DFT results

We ran r2SCAN on monoclinic Al3Ga2InP3As3 (space group Cm) (remark: doubtful: it includes the strain energy of another functional's geometry) and found that its energy of mixing from GaAlPAs and InAlPAs in the R3m structure is -2.205 meV/atom.